DFT results

freestanding HfO2 membrane with (001) faces and 6 cation layers, derived from the polar oIII polymorph (Pca2_1), polar axis c, 1×2 cell, with 2 × (OH⁻ added on the positive face and H⁺ added on the negative face), doped with 2 Lu for Hf and 1 O vacancy per 52 Å² cell, dopants in the outermost cation layer at the polarization's positive face by one-shot HSE06 on r2SCAN+rVV10 orbitals and geometries (remark: not checked against measurements; includes a lasting rearrangement of the host) → solution energy (taking up bixbyite Lu2O3 and giving off monoclinic HfO2) -0.060 eV per Lu